Computed values

According to DFT (PBEsol), Pb4ZnS2Se3 in R-3m (remark: without LO-TO splitting) has a highest zone-center phonon frequency of 231 cm-1.